Simulation summary

CdAlPSe (R3m) / DD-r2SCANH with spin-orbit coupling / excess of the least direct gap over the band gap by DD-r2SCANH 0.00 eV